First-principles data

Task: estimate the PBEsol ΔSCF on r²SCAN+rVV10 geometries result for a surface Hf atom (bonded to 6 O, and to O of the adsorbate; 2.0 Å below the adsorbate-free surface's top heavy atom) beside intact adsorbed MoO2Cl2 on hydroxylated monoclinic HfO2(-111), with 2.3 terminal OH, 2.3 bridging OH and 2.3 H2O per nm² (coverage 0.76 per nm²) (remark: its lab check passed, but had no case like this; a bond of the surface opens; less sure for a transition metal in a compound).
Answer: ΔEB(Hf 4f7/2) relative to the substrate line 0.20 eV

Task: estimate the r²SCAN with a full core hole result for an O atom (of a hydroxyl; neighbours In at 2.26 Å (which has 5 O), In at 2.27 Å (6 O), In at 2.37 Å (6 O); H at 0.978 Å; 0.98 Å from the defect) at interstitial H (charge +1; as a hydroxyl; nearest metals In at 2.6 Å, In at 2.7 Å, In at 2.7 Å, In at 2.8 Å and In at 2.9 Å) in amorphous In-Zn oxide (In:Zn = 1:1) (1 eV broadening, energy scale calibrated to ZnO's measured peak) (remark: such values missed their lab check; a learned potential made the glass).
Answer: O K-edge absorption onset at a cross section of 0.25 Mb 533.27 eV, centroid energy of the O K-edge absorption spectrum between 528 and 548 eV 538.90 eV, position of the 1st of 2 absorption peaks at the O K edge 535.0 eV and O K-edge XAS peak position (peak 2 of 2) 538.5 eV

Q: What does PBEsol with a finer k-mesh on r²SCAN+rVV10 geometries give for a P4mm KNbO3(001) ferroelectric capacitor with SrO-terminated SrNbO3(001) top and bottom electrodes in short circuit (17 cation planes thick, ending in NbO2, cubic perovskite SrNbO3 strained to fit the film, started as one domain, polarity named as it started) (remark: the same calculation in HSE06 missed its lab check; the film split into two opposed domains, so its polarization and field are only means; sensitive to the k-mesh; carriers spilled into the film in r2SCAN+rVV10, so barriers and fields reflect a pinned band edge, not the interface; rough, as the potential in the film isn't linear)?
A: The electron Schottky barrier height with polarization pointing away from the interface is -0.42 eV, the electron barrier height for polarization directed toward the interface is -0.39 eV, the hole Schottky barrier height with polarization pointing away from the interface is 1.95 eV and the φBp at the interface where P points from the film into the electrode is 1.91 eV.

Task: estimate the r2SCAN meta-GGA result for Ga on Si's site next to In on Si's site in diamond cubic Si (space group Fd-3m) (net spin 0 μB at charge 0 and 1 μB at charge -1) (remark: from an extrapolated curve; such barriers missed their lab check, and real ones can be far lower).
Answer: classical activation energy for electron capture at charge 0, from the CC diagram 0.04 eV

Task: estimate the r²SCAN-D4/SMD//B3LYP-D4 result for F⁻-induced Si–O bond scission in the SiO2 model cluster SiF3-OSiH3 in water (no further explicit waters, etchant at 1 mol/L, associative path) (remark: this method missed its lab check; rough, as its top isn't a saddle; with so few waters the barrier may be far off).
Answer: ΔG‡ at 25 °C (maximum rise in G from the reactants or any prior minimum) 142.6 kJ mol⁻¹ and log10(k_Eyring/s⁻¹) per bond at 25 °C with 1 mol/L etchant -12.2

Task: estimate the rev-vdW-DF2 result for CHC(O)CHC(O)O/Rh(100).
Answer: nearest-neighbour C_ads–Rh_surf distance 2.01 Å, nearest-neighbour O_ads–Rh_surf distance 2.08 Å, d_max(C-H) within the adsorbate 1.10 Å, longest intra-adsorbate C-C bond length 1.49 Å and d_max(C-O) within the adsorbate 1.34 Å

Q: What does ωB97M-V/SMD//B3LYP-D4 with 12 explicit outer waters plus a DLPNO-CCSD(T) correction found without them give for the reaction [Zr(OH)4(H2O)2] + C4H7NO4 ⇌ [Zr(C4H5NO4)(OH)2(H2O)2] + 2 H2O in aqueous solution (ligand, in any protonation state: iminodiacetate) (remark: not checked against measurements, and ωB97M-V/SMD's mean absolute error on binding constants is 2.5 log units)?
A: The log_10 K (25 °C) is 12.1.

Task: estimate the rev-vdW-DF2 result for an ordered monolayer of the silanetriol C12H12O3Si (O-H* + R-Si(OH)3 → O-Si(OH)2R* + H2O, R = biphenyl-4-yl) on 4H-SiC(0001), with one OH on each top Si atom (3.49 molecules per nm², 2 per cell) (remark: not checked against measurements; on the hexagonally stacked one of this polytype's two terraces; the silanes aren't cross-linked).
Answer: reaction energy per molecule relative to the uncoated surface and gas-phase molecules (negative = favorable) -0.95 eV and SAM formation energy per area vs the unfunctionalized surface and gas-phase precursor (favorable when negative) -3.3 eV/nm²